Calculated properties

The 119Sn Mössbauer parameters of Sn(SO₄)₂ [No. 14] was studied in r²SCAN, where its average Mössbauer isomer shift (IS) referenced to CaSnO₃ or SnO₂ equals -0.19 mm/s.
The 119Sn Mössbauer parameters of ordered SnSe₁.₅S₀.₅ [No. 6] was studied in r²SCAN+rVV10, where its average Mössbauer isomer shift (IS) referenced to CaSnO₃ or SnO₂ equals 1.30 mm/s.
Within r²SCAN, the 119Sn Mössbauer spectrum of Ca2NiRhSn2 [Pmc21] is found to have an average Mössbauer isomer shift (IS) referenced to CaSnO₃ or SnO₂ of 1.77 mm/s.
Within r²SCAN, the 119Sn Mössbauer parameters of PdAu₅Sn₈ [No. 82] is found to have an average Mössbauer isomer shift (IS) referenced to CaSnO₃ or SnO₂ of 2.69 mm/s.
Within r²SCAN, the 119Sn Mössbauer parameters of Sr₂Au₃GaSn₄ [No. 115] is found to have an average Mössbauer isomer shift (IS) referenced to CaSnO₃ or SnO₂ of 2.02 mm/s.
Within r²SCAN, the 119Sn Mössbauer parameters of Sr₃Au₄Sn₇ [No. 12] is found to have an average Mössbauer isomer shift (IS) referenced to CaSnO₃ or SnO₂ of 2.31 mm/s.
The 119Sn Mössbauer spectrum of Sc2NiSn2 [C2/m] was studied in r²SCAN, where its average Mössbauer isomer shift (IS) referenced to CaSnO₃ or SnO₂ equals 1.74 mm/s.
Within r²SCAN, the 119Sn Mössbauer parameters of Sr₂Pt₄Sn₃Ge [No. 115] is found to have an average Mössbauer isomer shift (IS) referenced to CaSnO₃ or SnO₂ of 1.69 mm/s.
Within r²SCAN+rVV10, the 119Sn Mössbauer parameters of TlAgSn₂Cl₆ [No. 1] is found to have an average Mössbauer isomer shift (IS) referenced to CaSnO₃ or SnO₂ of 3.68 mm/s.
The 119Sn Mössbauer parameters of Sn₄O(PO₄)₂ [No. 2] was studied in r²SCAN, where its average Mössbauer isomer shift (IS) referenced to CaSnO₃ or SnO₂ equals 2.97 mm/s.
The 119Sn Mössbauer parameters of Remeika phase Pr₃Co₄Sn₁₃ was studied in r²SCAN, where its average Mössbauer isomer shift (IS) referenced to CaSnO₃ or SnO₂ equals 2.17 mm/s.
Within r²SCAN, the 119Sn Mössbauer spectrum of Ba2Sn8Sb [P-1] is found to have an average Mössbauer isomer shift (IS) referenced to CaSnO₃ or SnO₂ of 2.52 mm/s.
Within r²SCAN, the 119Sn Mössbauer parameters of Th₅Sn₄ [No. 193] is found to have an average Mössbauer isomer shift (IS) referenced to CaSnO₃ or SnO₂ of 1.89 mm/s.
Within r²SCAN, the 119Sn Mössbauer parameters of Sr₇Al₄Sn₉ [No. 42] is found to have an average Mössbauer isomer shift (IS) referenced to CaSnO₃ or SnO₂ of 2.04 mm/s.
Within r²SCAN, the 119Sn Mössbauer parameters of La₃Pd₂Sn₄ [No. 12] is found to have an average Mössbauer isomer shift (IS) referenced to CaSnO₃ or SnO₂ of 1.94 mm/s.
Within r²SCAN, the 119Sn Mössbauer parameters of ScZrCu₂Sn₂ [No. 156] is found to have an average Mössbauer isomer shift (IS) referenced to CaSnO₃ or SnO₂ of 1.57 mm/s.
Within r²SCAN, the 119Sn Mössbauer parameters of La₂YPd₄Sn₃ [No. 115] is found to have an average Mössbauer isomer shift (IS) referenced to CaSnO₃ or SnO₂ of 1.67 mm/s.
The 119Sn Mössbauer parameters of CrSn₂ [No. 70] was studied in r²SCAN, where its average Mössbauer isomer shift (IS) referenced to CaSnO₃ or SnO₂ equals 2.36 mm/s.
Within r²SCAN, the 119Sn Mössbauer parameters of Mg₃In₂Sn₄ [No. 12] is found to have an average Mössbauer isomer shift (IS) referenced to CaSnO₃ or SnO₂ of 2.61 mm/s.
The 119Sn Mössbauer parameters of Ba₂Sn₂Sb₃ [No. 12] was studied in r²SCAN+rVV10, where its average Mössbauer isomer shift (IS) referenced to CaSnO₃ or SnO₂ equals 2.63 mm/s.
The 119Sn Mössbauer spectrum of Sn6Sb2AsTe3 [C2/m] was studied in r²SCAN+rVV10, where its average Mössbauer isomer shift (IS) referenced to CaSnO₃ or SnO₂ equals 2.91 mm/s.
Within r²SCAN, the 119Sn Mössbauer parameters of La₃AlSn₂ [No. 62] is found to have an average Mössbauer isomer shift (IS) referenced to CaSnO₃ or SnO₂ of 1.85 mm/s.
The 119Sn Mössbauer parameters of Na₅TlSn₃ [No. 14] was studied in r²SCAN, where its average Mössbauer isomer shift (IS) referenced to CaSnO₃ or SnO₂ equals 2.23 mm/s.
The 119Sn Mössbauer spectrum of HfZr2Sn4Sb2 [C2] was studied in r²SCAN, where its average Mössbauer isomer shift (IS) referenced to CaSnO₃ or SnO₂ equals 2.06 mm/s.
The 119Sn Mössbauer parameters of Mn₃Sn₂ [No. 62] was studied in r²SCAN, where its average Mössbauer isomer shift (IS) referenced to CaSnO₃ or SnO₂ equals 1.80 mm/s.
Within r²SCAN+rVV10, the 119Sn Mössbauer spectrum of BiSn5Se6 [C2/m] is found to have an average Mössbauer isomer shift (IS) referenced to CaSnO₃ or SnO₂ of 3.64 mm/s.
Within r²SCAN, the 119Sn Mössbauer parameters of Sr₂Ir₄Sn₃Bi [No. 115] is found to have an average Mössbauer isomer shift (IS) referenced to CaSnO₃ or SnO₂ of 1.60 mm/s.
Within r²SCAN, the 119Sn Mössbauer parameters of LaCoSn₅ [No. 123] is found to have an average Mössbauer isomer shift (IS) referenced to CaSnO₃ or SnO₂ of 2.31 mm/s.
Within r²SCAN, the 119Sn Mössbauer parameters of Ba₂AgSn₃ [No. 69] is found to have an average Mössbauer isomer shift (IS) referenced to CaSnO₃ or SnO₂ of 1.94 mm/s.
The 119Sn Mössbauer parameters of YCu₂Sn₂ [No. 129] was studied in r²SCAN, where its average Mössbauer isomer shift (IS) referenced to CaSnO₃ or SnO₂ equals 1.76 mm/s.
Within r²SCAN, the 119Sn Mössbauer parameters of ScSn₂ [No. 141] is found to have an average Mössbauer isomer shift (IS) referenced to CaSnO₃ or SnO₂ of 2.16 mm/s.
The 119Sn Mössbauer parameters of Sr₃Zn₄Sn₄ [No. 71] was studied in r²SCAN, where its average Mössbauer isomer shift (IS) referenced to CaSnO₃ or SnO₂ equals 1.81 mm/s.